Simulation summary

RPBE//rev-vdW-DF2 gives Si3H8 adsorbed on Si-terminated MnP-type RhSi(011) (axes b < a < c) precovered with 4.4 CH2CHCH2 per nm² (1.58 nm² cell) (remark: the same calculation in rev-vdW-DF2 missed its lab check on clean surfaces; an adsorbed state may be short-lived; it may split as it lands; it binds differently on the clean surface) a ΔE_ads relative to the clean surface (positive = weaker adsorption) of 0.32 eV.

RPBE//rev-vdW-DF2 gives MoCp2Cl2 adsorbed on Mo(110) precovered with 14.3 Al per nm² (1.75 nm² cell) (remark: the same calculation in rev-vdW-DF2 missed its lab check on clean surfaces; an adsorbed state may be short-lived; it may split as it lands; the clean surface was searched harder than the layer; it binds differently on the clean surface) a ΔE_ads relative to the clean surface (positive = weaker adsorption) of 0.58 eV.

optB88-vdW//rev-vdW-DF2 gives SiH3 on Si/Rh(211) at an Si precoverage of 3.7 atoms/nm² (1.07 nm² cell) (remark: the same calculation in rev-vdW-DF2 missed its lab check on clean surfaces; an adsorbed state may be short-lived; a bond is so stretched that an adsorbate may be little more than its pieces) a ΔE_ads relative to the clean surface (positive = weaker adsorption) of 0.09 eV.

r2SCAN+rVV10//rev-vdW-DF2 predicts that AlH(CH3)2* on Al/Rh-terminated RhAl(110) precovered with 3.0 CH2CHCH2/nm² (1.01 nm² cell) (remark: the same calculation in rev-vdW-DF2 missed its lab check on clean surfaces; a bond is so stretched that an adsorbate may be little more than its pieces) has a ΔE_ads relative to the clean surface (positive = weaker adsorption) of -0.04 eV.

optB88-vdW//rev-vdW-DF2 gives HCO on O/Ru(0001) at an O precoverage of 9.8 atoms/nm² (1.02 nm² cell) (remark: the same calculation in rev-vdW-DF2 missed its lab check on clean surfaces; an adsorbed state may be short-lived) a ΔE_ads relative to the clean surface (positive = weaker adsorption) of 0.51 eV.

r2SCAN+rVV10//rev-vdW-DF2 gives atomic H adsorbed on Al/Sc-terminated Al3Sc(111) precovered with 2.5 Me-amd per nm² (2.03 nm² cell, Me-amd: N,N'-dimethylacetamidinate) (remark: the same calculation in rev-vdW-DF2 missed its lab check on clean surfaces; the clean surface's cell may differ in width) a ΔE_ads relative to the clean surface (positive = weaker adsorption) of 0.07 eV.

r2SCAN+rVV10//rev-vdW-DF2 predicts that TiCpCl3 adsorbed on Al-terminated Al3Ti(110) precovered with 17.1 Al per nm² (1.4 nm² cell) (remark: the same calculation in rev-vdW-DF2 missed its lab check on clean surfaces; may include the slab's own magnetism) has a ΔE_ads relative to the clean surface (positive = weaker adsorption) of 0.25 eV.

r2SCAN+rVV10//rev-vdW-DF2 predicts that Si2Cl6 on the Si-terminated (111) surface of CoSi2 precovered with 5.4 Co/nm² (1.12 nm² cell) (remark: the same calculation in rev-vdW-DF2 missed its lab check on clean surfaces; may include the slab's own magnetism; it binds differently on the clean surface) has a ΔE_ads relative to the clean surface (positive = weaker adsorption) of -0.59 eV.

RPBE//rev-vdW-DF2 predicts that Cu(P(CH3)3)(acac) adsorbed on Al-terminated θ-CuAl2(001) precovered with 10.9 Al per nm² (1.83 nm² cell, acac: acetylacetonate) (remark: the same calculation in rev-vdW-DF2 missed its lab check on clean surfaces; the surface itself rearranges; an adsorbed state may be short-lived; it may split as it lands; a bond is so stretched that an adsorbate may be little more than its pieces; the clean surface was searched harder than the layer; it binds differently on the clean surface) has a ΔE_ads relative to the clean surface (positive = weaker adsorption) of 0.68 eV.

RPBE//rev-vdW-DF2 predicts that SiH3SiHSiH3 on the Si-terminated (110) surface of Mo3Si precovered with 8.9 Cl/nm² (1.35 nm² cell) (remark: the same calculation in rev-vdW-DF2 missed its lab check on clean surfaces; the layer rearranges into a higher form than its reference, and a lower one may exist; an adsorbate has partly split) has a ΔE_ads relative to the clean surface (positive = weaker adsorption) of 3.47 eV.

r2SCAN+rVV10//rev-vdW-DF2 gives SiH3N(CH3)2 adsorbed on Si-terminated NbSi2(10-12) precovered with 3.9 N(CH3)2 per nm² (1.53 nm² cell) (remark: the same calculation in rev-vdW-DF2 missed its lab check on clean surfaces; an adsorbed state may be short-lived; it may split as it lands; it binds differently on the clean surface) a ΔE_ads relative to the clean surface (positive = weaker adsorption) of 1.42 eV.

r2SCAN+rVV10//rev-vdW-DF2 predicts that NH2 adsorbed on Ir(111) precovered with 2.5 Me-amd per nm² (1.61 nm² cell, Me-amd: N,N'-dimethylacetamidinate) (remark: the same calculation in rev-vdW-DF2 missed its lab check on clean surfaces; the clean surface's cell may differ in width) has a ΔE_ads relative to the clean surface (positive = weaker adsorption) of 0.37 eV.